r2SCAN+rVV10 run on CH6GeI3N3 (#14) finished: ΔH_f = -0.4 eV atom⁻¹
DFT-r2SCAN run on Rb2PoTe3O12 (R-3m) finished: ΔH_f = -1.3 eV atom⁻¹
DFT-r2SCAN run on BaAgIn4 (#63) finished: ΔH_f = -0.4 eV atom⁻¹
r2SCAN+U run on Tl2MnSnF6 (#148) finished: ΔH_f = -2.3 eV atom⁻¹
DFT-r2SCAN run on YHfGe4 (#38) finished: ΔH_f = -0.6 eV atom⁻¹
DFT-r2SCAN run on Zn3Al13 (Amm2) finished: ΔH_f = 0.0 eV atom⁻¹
DFT-r2SCAN run on Li2Ca2Si5O13 (#2) finished: ΔH_f = -3.1 eV atom⁻¹
r2SCAN+U+rVV10 run on Cs2VI6 (#166) finished: ΔH_f = -1.0 eV atom⁻¹
r2SCAN+rVV10 run on MgSiS3 (#11) finished: ΔH_f = -1.1 eV atom⁻¹
r2SCAN+rVV10 run on SnGeO3 (#148) finished: ΔH_f = -1.7 eV atom⁻¹
DFT-r2SCAN run on Rb3GdV2O8 (#164) finished: ΔH_f = -2.8 eV atom⁻¹
DFT-r2SCAN run on Mn4CuAlC2 (#187) finished: ΔH_f = -0.1 eV atom⁻¹
DFT-r2SCAN run on Sc8IrPd2 (#12) finished: ΔH_f = -0.6 eV atom⁻¹
DFT-r2SCAN run on CaAuIn4 (Cmcm) finished: ΔH_f = -0.4 eV atom⁻¹
DFT-r2SCAN run on SrGa2Ge2 (#62) finished: ΔH_f = -0.4 eV atom⁻¹
DFT-r2SCAN run on NiPtZn3 (C2/c) finished: ΔH_f = -0.4 eV atom⁻¹
DFT-r2SCAN run on Li3SbSe3 (#161) finished: ΔH_f = -1.0 eV atom⁻¹
r2SCAN+rVV10 run on CaPbSe2 (P4/mmm) finished: ΔH_f = -1.5 eV atom⁻¹
DFT-r2SCAN run on CaCuP2 (#63) finished: ΔH_f = -0.7 eV atom⁻¹
r2SCAN+U run on Mg6NiCoO8 (#123) finished: ΔH_f = -2.6 eV atom⁻¹
r2SCAN+rVV10 run on Ba6OSe3S2 (C2/m) finished: ΔH_f = -2.4 eV atom⁻¹
DFT-r2SCAN run on CaSnRuO6 (P-31c) finished: ΔH_f = -1.7 eV atom⁻¹
DFT-r2SCAN run on Ca3Ga5 (#63) finished: ΔH_f = -0.6 eV atom⁻¹
r2SCAN+rVV10 run on BaAg2CrSe4 (#23) finished: ΔH_f = -0.8 eV atom⁻¹